Calculated properties

r2SCAN+rVV10 predicts that the etch step (*Ge)(*GeH)2GeH + HCl(g) → (*GeH)2GeHCl + *GeH (HCl breaking the Ge-Ge back bond) on Ge(110), with one H on each top Ge atom (1.36 nm² cell) has a Ge-Cl distance at the transition state (a bond that the reaction forms) of 2.74 Å, a Ge-H distance at the transition state (a bond that the reaction forms) of 2.10 Å, a scissile Cl–H bond length in the transition structure of 1.38 Å and a TS bond distance of the Ge–Ge bond cleaved in the reaction of 3.24 Å.